First-principles data

| formula | case | theory | remark | IR intensity per cell with the field normal to the surface [km/mol] |
|---|---|---|---|---|
| Si(110), with one H on each top Si atom | band of the antisymmetric deformation of CH3 bonded to Si (6 modes per cell) at the reacting site after the step Si-H* + SiMe3(NMe2) → Si-SiMe3* + HNMe2, 1.3 nm² cell | PBEsol | not checked against measurements; the product may have lower forms | 3.6 |